Simulation summary

formula & space group & system & method & remark & enthalpy of formation [eV atom⁻¹] \\
\hline
Ti$_2$NbN$_3$ & No. 139 & - & PBEsol & doubtful: it includes the strain energy of another functional's geometry & -1.90 \\
ZrNF (zirconium nitride fluoride) & No. 216 & - & AM05 & - & -2.48 \\
WTiTeSe$_3$ & - & 2D sheet & WC & - & -0.62 \\
Sr4HfZrO8 & P2/m & - & SevenNet-l3i5 (machine-learned potential) & - & -3.12 \\
Mn2SO3 & Pmc21 & - & PBEsol & - & -1.34 \\
AlIn$_2$GaSe$_4$ & No. 23 & - & r2SCAN & - & -0.42 \\
Hf3Zr & P-6m2 & - & PET-OMat-S (machine-learned potential) & - & 0.00 \\
Ta$_2$W$_4$C$_3$N$_3$ & No. 8 & - & PBEsol & - & -0.60 \\